Computed values

Formula & Functional & O adsorption energy from 1/2 to 1 ML [eV] & Energy of swapping the top two layers under oxygen [eV/atom] \\
\hline
O/W(1 ML)/Mo/W(110) system subjected to +1% strain & the mean of r²SCAN and BEEF-vdW & -3.59 & -0.13 \\